When brannerite-type CdV2O6 (space group C2/m) is calculated with r²SCAN, the constant-volume specific heat (Cv, 298 K) is 0.533 J/(g K).
When CeHf7O16 (space group P1) is calculated with r²SCAN, the constant-volume specific heat (Cv, 298 K) is 0.279 J/(g K).